First-principles data

[r2SCAN+rVV10] MgRhSb (Pnma), (100) surface: workfunction = 3.55 eV
[DFT (PBEsol)] CsCl-type FeSi(110) surface, no spin: workfunction = 5.03 eV
[r2SCAN meta-GGA] ScNb4Ge3(111) surface (I4/mcm): workfunction = 3.97 eV
[r2SCAN meta-GGA] VP2(110) surface (I4/mcm): workfunction = 5.49 eV
[r2SCAN meta-GGA] Ni5Si4(10-2) surface (P21/m), no spin: workfunction = 4.67 eV
[r2SCAN meta-GGA] ScTi5N4 (P-1), (111) surface: workfunction = 3.17 eV
[r2SCAN meta-GGA] AcB2C (R-3m), (10-11) surface: workfunction = 2.67 eV
[r2SCAN meta-GGA] Pt2In3(11-20) surface (P-3m1): workfunction = 4.57 eV
[r2SCAN meta-GGA] Ru3Nb5O16(110) surface (P-421m): workfunction = 5.23 eV
[r2SCAN meta-GGA] Ti2NF2 MXene(0001) surface: workfunction = 4.29 eV
[r2SCAN meta-GGA] NaTa2N3(0001) surface (P-3m1): workfunction = 2.49 eV
[r2SCAN meta-GGA] SmCu2Si2(103) surface (I4/mmm): workfunction = 4.09 eV
[r2SCAN meta-GGA] ZrCuGe(101) surface (Pnma): workfunction = 4.45 eV
[r2SCAN+rVV10] NdScNi(101) surface (Pnma), no spin: workfunction = 2.92 eV
[DFT-LDA] YNi2(11-22) surface (P6/mmm), no spin: workfunction = 3.91 eV
[r2SCAN meta-GGA] CuNi2Te2(010) surface (Pmm2), no spin: workfunction = 4.60 eV